Calculated properties

formula  symmetry  system  method  result
Hf3S4Te2  C2/m  +1% biaxial strain in the (100) plane  r2SCAN+D3(BJ)  electronic density of states near the Fermi level (within about 0.2 eV) 0.081 states/eV per atom; energy relative to the unstrained structure 0.922 meV per atom; average in-plane normal stress (+ tensile, − compressive) 0.591 GPa
ZrTaS4  Cm  -  r²SCAN  electronic density of states near the Fermi level (within about 0.2 eV) 0.833 states/eV per atom
ScTe  P6₃/mmc  3 GPa  LDA  electronic density of states near the Fermi level (within about 0.2 eV) 0.493 states/eV per atom
Zr₂VN₃  Amm2  -  HSE06  electronic density of states near the Fermi level (within about 0.2 eV) 0.316 states/eV per atom